{"formula": "orthorhombic zirconium silicide (ZrSi2)", "sg": "Cmcm, #63", "case": "gallium diffusing by the vacancy mechanism, substitutional on the Si site, bound to V_Si, lattice parameters c < a < b", "xc": "optB86b-vdW on r2SCAN geometries", "remark": "not checked against measurements", "binding energy of the solute–vacancy pair (positive values mean binding) [eV]": -0.09}
{"formula": "trigonal tungsten carbide (W2C)", "sg": "P-31m, #162", "case": "sodium diffusing by the vacancy mechanism, substituting for W, as a complex with a vacant W site", "xc": "optB86b-vdW on r2SCAN geometries", "remark": "not checked against measurements", "binding energy of the solute–vacancy pair (positive values mean binding) [eV]": 0.41}
{"formula": "cubic Ir-Al compound IrAl", "sg": "Pm-3m, #221", "case": "copper diffusing by the vacancy mechanism, substituting for Ir, as a complex with a vacant Ir site", "xc": "DFT (r2SCAN)", "remark": "not checked against measurements; the ideal crystal is unstable in this method; may not be converged with the cell's size", "binding energy of the solute–vacancy pair (positive values mean binding) [eV]": -0.20}
{"formula": "cubic Rh-Al compound RhAl", "sg": "Pm-3m, #221", "case": "tin diffusing by the vacancy mechanism, substituting for Al, as a complex with a vacant Al site", "xc": "DFT (r2SCAN)", "remark": "not checked against measurements", "binding energy of the solute–vacancy pair (positive values mean binding) [eV]": 0.46}